{"compound": "α-cristobalite SiO2(101) with 4.9 single silanols per nm²", "system": "reaction O-H* + ZrCp(NMe2)3 → O-Zr(C5H5)(NMe2)2* + HNMe2 (first ligand exchange), 1.63 nm² cell", "method": "rev-vdW-DF2//r²SCAN+rVV10", "remark": "r2SCAN+rVV10 missed its lab check on barriers; a barrierless path may exist; a higher saddle may lie on the way; the saddle covers only a later part of the step; the saddle covers only part of the step", "reverse barrier height with respect to the products in their adsorbed state [eV]": 0.24}
{"compound": "a C dangling bond (backed by three Si) near the interface of SiO2 on the polar faces of 4H-SiC", "system": "0.8 Å into the 4H-SiC from interface 2, the C face, (000-1), of 4H-SiC against SiO2, total charge +1, reaction: among the atoms of C-H + H on an anion, a step that breaks O-H and forms C-H", "method": "r2SCAN", "remark": "one path at one site in one model; a more direct path may be much lower; the same calculation in HSE06 missed its lab check", "activation energy of the reverse reaction [eV]": 0.47}